Calculated properties

* Ti2Al5 (space group I4/mmm), Ta_Ti, sublattice concentration 1/10: v2-sregTM density of states within about 0.4 eV of the Fermi level 0.674 states/eV per atom